DFT results

* Zn-doped GaN (P63mc, 1.39% of Ga sites substituted, 6.1×10²⁰ cm⁻³), periodic array of neutral dopants, at the undoped r2SCAN lattice, no spin-orbit coupling: TASK on r2SCAN geometries (remark: not checked against measurements; the mass is rough, as the band is strongly mixed) doped-to-undoped band velocity ratio at the Fermi surface, corrected for supercell band folding 0.86
* heavily germanium-doped 3C-SiC (F-43m, doping concentration 1.8×10²¹ cm⁻³, 3.7% Si-site substitution), periodic array of neutral dopants, at the undoped r2SCAN lattice, no spin-orbit coupling: TASK on r2SCAN geometries (remark: not checked against measurements) folding-corrected conduction band slope dE/dk relative to the undoped band's, at the energy one electron per dopant would fill up to 0.99, spectral weight of the unfolded conduction band at the level corresponding to one electron per dopant 99 %, Ge-projected weight of the conduction band at the EF expected for one electron per dopant 2.8 %, conduction-band character from the original atom on the dopant site before substitution, at the one-electron-per-dopant Fermi level 2.6 %
* beta-Ga₂O₃ (C2/m) containing 3.2×10²¹ sulfur atoms per cubic centimeter in place of 5.56% of its oxygen atoms, periodic array of neutral dopants, site beside 3 Ga (1 of them tetrahedral), at the undoped r2SCAN lattice, no spin-orbit coupling: HSE06 on r2SCAN geometries (remark: not checked against measurements) folding-corrected conduction band slope dE/dk relative to the undoped band's, at the energy one electron per dopant would fill up to 0.98, spectral weight of the unfolded conduction band at the level corresponding to one electron per dopant 91 %, S-projected weight of the conduction band at the EF expected for one electron per dopant 3.1 %, conduction-band character from the original atom on the dopant site before substitution, at the one-electron-per-dopant Fermi level 3.2 %
* SnO₂ (P42/mnm) with a substitutional bromine concentration of 1.7×10²¹ cm⁻³ (3.12% of the oxygen positions), periodic array of neutral dopants, at the undoped r2SCAN lattice, site symmetry m, no spin-orbit coupling: TASK on r2SCAN geometries (remark: not checked against measurements; another form is close in energy, and other methods may prefer it) doped-to-undoped band velocity ratio at the Fermi surface, corrected for supercell band folding 0.96, spectral weight of the unfolded band at the Fermi surface 93 %, Br-derived fraction of the band at the Fermi level EF 2.3 %, pre-doping band weight on the replaced atom at EF 1.5 %
* 4H-SiC (P63mc) with Sb on 2.78% of the Si sites (1.3×10²¹ cm⁻³), periodic array of neutral dopants, site beside 4 C (quasi-cubic), at the undoped r2SCAN lattice, site symmetry 3m, no spin-orbit coupling: TASK on r2SCAN geometries (remark: not checked against measurements; another form is close in energy, and other methods may prefer it) doped-to-undoped band velocity ratio at the Fermi surface, corrected for supercell band folding 1.01, spectral weight of the unfolded band at the Fermi surface 96 %, Sb-derived fraction of the band at the Fermi level EF 8.0 %, pre-doping band weight on the replaced atom at EF 1.8 %
* InGaZnO₄ in the R3m structure with 25% W occupancy of the Zn positions (dopant density 3.1×10²¹ cm⁻³), crystal with Ga and Zn in separate layers, periodic array of neutral dopants, at the undoped r2SCAN lattice, site symmetry m, no spin-orbit coupling: LAK on r2SCAN geometries (remark: not checked against measurements; another form is close in energy, and other methods may prefer it; its carriers are neither clearly free nor bound) folding-corrected conduction band slope dE/dk relative to the undoped band's, at the energy one electron per dopant would fill up to 0.82, spectral weight of the unfolded conduction band at the level corresponding to one electron per dopant 78 %, W-projected weight of the conduction band at the EF expected for one electron per dopant 13 %, conduction-band character from the original atom on the dopant site before substitution, at the one-electron-per-dopant Fermi level 2.0 %
* InGaZnO₄ in the R3m structure with 11.1% Hf occupancy of the In positions (dopant density 1.4×10²¹ cm⁻³), crystal with Ga and Zn in separate layers, periodic array of neutral dopants, at the undoped r2SCAN lattice, site symmetry m, no spin-orbit coupling: HSE06 on r2SCAN geometries (remark: not checked against measurements; another form is close in energy, and other methods may prefer it) doped-to-undoped band velocity ratio at the Fermi surface, corrected for supercell band folding 1, spectral weight of the unfolded band at the Fermi surface 97 %, Hf-derived fraction of the band at the Fermi level EF 1.2 %, pre-doping band weight on the replaced atom at EF 2.9 %
* 3C-SiC (F-43m) with Ga on 0.926% of the Si sites (4.5×10²⁰ cm⁻³), periodic array of neutral dopants, at the undoped r2SCAN lattice, no spin-orbit coupling: TASK on r2SCAN geometries (remark: not checked against measurements) doped-to-undoped band velocity ratio at the Fermi surface, corrected for supercell band folding 0.91, spectral weight of the unfolded band at the Fermi surface 72 %, Ga-derived fraction of the band at the Fermi level EF 3.6 %, pre-doping band weight on the replaced atom at EF 0.2 %
* P63mc ZnO containing 1.2×10²¹ cm⁻³ of La_Zn substitutional defects (2.78% of Zn sites), periodic array of neutral dopants, at the undoped r2SCAN lattice, no spin-orbit coupling: LAK on r2SCAN geometries (remark: not checked against measurements) doped-to-undoped band velocity ratio at the Fermi surface, corrected for supercell band folding 0.99, spectral weight of the unfolded band at the Fermi surface 94 %, La-derived fraction of the band at the Fermi level EF 1.4 %, pre-doping band weight on the replaced atom at EF 1.2 %
* 4H-SiC (P63mc) doped with 3.8×10²⁰ cm⁻³ B (0.781% of the Si sublattice), periodic array of neutral dopants, site beside 4 C (hexagonal), at the undoped r2SCAN lattice, site symmetry 3m, no spin-orbit coupling: DFT (r2SCAN) (remark: not checked against measurements; another form is close in energy, and other methods may prefer it) doped-to-undoped band velocity ratio at the Fermi surface, corrected for supercell band folding 1.02, spectral weight of the unfolded band at the Fermi surface 73 %, B-derived fraction of the band at the Fermi level EF 1.3 %, pre-doping band weight on the replaced atom at EF 0.2 %
* SiGe (F-43m) at a substitutional C doping level of 3.7×10²⁰ cm⁻³ (Si-site dopant fraction x = 1.56%), ordered alloy, periodic array of neutral dopants, at the undoped r2SCAN lattice, no spin-orbit coupling: LAK on r2SCAN geometries (remark: not checked against measurements) folding-corrected conduction band slope dE/dk relative to the undoped band's, at the energy one electron per dopant would fill up to 0.95, spectral weight of the unfolded conduction band at the level corresponding to one electron per dopant 68 %, C-projected weight of the conduction band at the EF expected for one electron per dopant 5.9 %, conduction-band character from the original atom on the dopant site before substitution, at the one-electron-per-dopant Fermi level 0.7 %
* 2H-WS2 (P63/mmc) with V on 4.17% of the W sites (7.7×10²⁰ cm⁻³), bulk layered crystal, periodic array of neutral dopants, at the undoped r2SCAN+rVV10 lattice, no spin-orbit coupling: LAK on r2SCAN+rVV10 geometries (remark: not checked against measurements) doped-to-undoped band velocity ratio at the Fermi surface, corrected for supercell band folding 0.96, spectral weight of the unfolded band at the Fermi surface 88 %, V-derived fraction of the band at the Fermi level EF 12 %, pre-doping band weight on the replaced atom at EF 2.9 %